Computed values

scalar-relativistic r²SCAN run on pair of neutral Zn and Sb atoms in vacuum, lowest state identified, spin-unrestricted SCF finished: expectation value of the S² operator with the atoms 0.7 Å apart = 0.75, expectation value of the S² operator with the atoms 0.8 Å apart = 0.75, expectation value of the S² operator with the atoms 0.9 Å apart = 0.76, expectation value of the S² operator with the atoms 1 Å apart = 0.76, expectation value of the S² operator with the atoms 1.1 Å apart = 0.76, expectation value of the S² operator with the atoms 1.2 Å apart = 0.76
scalar-relativistic r²SCAN run on pair of neutral C and Tc atoms in vacuum, lowest state identified, spin-unrestricted SCF finished: expectation value of the S² operator with the atoms 1 Å apart = 0.76, expectation value of the S² operator with the atoms 1.1 Å apart = 0.95, expectation value of the S² operator with the atoms 1.2 Å apart = 1.15, expectation value of the S² operator with the atoms 1.3 Å apart = 3.77, expectation value of the S² operator with the atoms 1.4 Å apart = 3.78
scalar-relativistic r²SCAN run on pair of neutral K and Tl atoms in vacuum, lowest state identified, spin-unrestricted SCF finished: expectation value of the S² operator with the atoms 2.2 Å apart = 2.01, expectation value of the S² operator with the atoms 2.4 Å apart = 2.01, expectation value of the S² operator with the atoms 2.6 Å apart = 2.01, expectation value of the S² operator with the atoms 2.8 Å apart = 2.01, expectation value of the S² operator with the atoms 3 Å apart = 2.01
scalar-relativistic r²SCAN run on an isolated pair of neutral As and Cs atoms, lowest electronic state found, spin-unrestricted finished: expectation value of the S² operator with the atoms 2.2 Å apart = 0.00, expectation value of the S² operator with the atoms 2.4 Å apart = 0.00, expectation value of the S² operator with the atoms 2.6 Å apart = 2.01, expectation value of the S² operator with the atoms 2.8 Å apart = 2.01
scalar-relativistic r²SCAN run on pair of neutral C and As atoms in vacuum, lowest state identified, spin-unrestricted SCF finished: expectation value of the S² operator with the atoms 0.9 Å apart = 0.76, expectation value of the S² operator with the atoms 1 Å apart = 0.76, expectation value of the S² operator with the atoms 1.1 Å apart = 0.76, expectation value of the S² operator with the atoms 1.2 Å apart = 0.76, expectation value of the S² operator with the atoms 1.3 Å apart = 0.76, expectation value of the S² operator with the atoms 1.4 Å apart = 0.77
scalar-relativistic r²SCAN run on an isolated pair of neutral Ti and Mn atoms, lowest electronic state found, spin-unrestricted finished: expectation value of the S² operator with the atoms 1.1 Å apart = 0.75, expectation value of the S² operator with the atoms 1.2 Å apart = 0.75, expectation value of the S² operator with the atoms 1.3 Å apart = 0.75, expectation value of the S² operator with the atoms 1.4 Å apart = 0.75, expectation value of the S² operator with the atoms 1.5 Å apart = 0.76, expectation value of the S² operator with the atoms 1.6 Å apart = 1.26
scalar-relativistic r²SCAN run on pair of neutral Ne and As atoms in vacuum, lowest state identified, spin-unrestricted SCF finished: expectation value of the S² operator with the atoms 1.6 Å apart = 0.76, expectation value of the S² operator with the atoms 1.8 Å apart = 0.76, expectation value of the S² operator with the atoms 2 Å apart = 3.75, expectation value of the S² operator with the atoms 2.2 Å apart = 3.75, expectation value of the S² operator with the atoms 2.4 Å apart = 3.75, expectation value of the S² operator with the atoms 2.6 Å apart = 3.75
scalar-relativistic r²SCAN run on pair of neutral Te and La atoms in vacuum, lowest state identified, spin-unrestricted SCF finished: expectation value of the S² operator with the atoms 0.35 Å apart = 3.76, expectation value of the S² operator with the atoms 0.4 Å apart = 0.75, expectation value of the S² operator with the atoms 0.45 Å apart = 0.75, expectation value of the S² operator with the atoms 0.5 Å apart = 0.76, expectation value of the S² operator with the atoms 0.6 Å apart = 3.76, expectation value of the S² operator with the atoms 0.7 Å apart = 0.75
scalar-relativistic r²SCAN run on pair of neutral Ag and Hg atoms in vacuum, lowest state identified, spin-unrestricted SCF finished: expectation value of the S² operator with the atoms 0.4 Å apart = 0.76, expectation value of the S² operator with the atoms 0.45 Å apart = 0.75, expectation value of the S² operator with the atoms 0.5 Å apart = 1.76, expectation value of the S² operator with the atoms 0.6 Å apart = 0.75, expectation value of the S² operator with the atoms 0.7 Å apart = 0.76, expectation value of the S² operator with the atoms 0.8 Å apart = 0.76
scalar-relativistic r²SCAN run on pair of neutral Li and Re atoms in vacuum, lowest state identified, spin-unrestricted SCF finished: expectation value of the S² operator with the atoms 1.5 Å apart = 2.54, expectation value of the S² operator with the atoms 1.6 Å apart = 6.07, expectation value of the S² operator with the atoms 1.8 Å apart = 6.07, expectation value of the S² operator with the atoms 2 Å apart = 6.09, expectation value of the S² operator with the atoms 2.2 Å apart = 6.14
scalar-relativistic r²SCAN run on pair of neutral F and Ru atoms in vacuum, lowest state identified, spin-unrestricted SCF finished: expectation value of the S² operator with the atoms 1.1 Å apart = 0.76, expectation value of the S² operator with the atoms 1.2 Å apart = 3.75, expectation value of the S² operator with the atoms 1.3 Å apart = 3.75, expectation value of the S² operator with the atoms 1.4 Å apart = 3.75, expectation value of the S² operator with the atoms 1.5 Å apart = 3.75, expectation value of the S² operator with the atoms 1.6 Å apart = 3.76
scalar-relativistic r²SCAN run on an isolated pair of neutral Sn and Pb atoms, lowest electronic state found, spin-unrestricted finished: expectation value of the S² operator with the atoms 1.5 Å apart = 0.00, expectation value of the S² operator with the atoms 1.6 Å apart = 0.00, expectation value of the S² operator with the atoms 1.8 Å apart = 0.00, expectation value of the S² operator with the atoms 2 Å apart = 0.00, expectation value of the S² operator with the atoms 2.2 Å apart = 2.01, expectation value of the S² operator with the atoms 2.4 Å apart = 2.01